Compound; Space group; Theory; Remark; Result
Li3Pr8CuTa4O24; P-1; HSE; 4f levels left out; computed band gap with spin-orbit coupling 2.56 eV
La5Si4; P41212; GGA-PBEsol; -; formation energy -0.70 eV/atom